DFT results

| crystal | case | theory | remark | core-level Co 2p3/2 binding energy (from the Fermi level, calibrated to one measured line) [eV] |
|---|---|---|---|---|
| bare Co(0001) | surface Co atom (bonded to H and 9 Co, and to S of the adsorbate; 0.2 Å above the adsorbate-free surface's top heavy atom; one of 2 alike) beside reacted H2S (split into S (on Co) and 2 × H (on Co)), coverage 1.19 per nm² | r2SCAN ΔSCF on r2SCAN+rVV10 geometries | its calibration, in a metal, may not carry over; other products may be lower; about the mean of a spin-split line | 778.36 |